| Formula | Case | Functional | Remark | Segregation energy from a substitutional site in bulk Mo (negative if bound) [eV] |
|---|---|---|---|---|
| Ru at the [-111] Σ13 (431) symmetric tilt grain boundary in bcc Mo | Mo-site substitution, d = 3.5 Å from the GB plane, GB area per solute 1.01 nm² | r²SCAN | this method missed its lab check | -0.13 |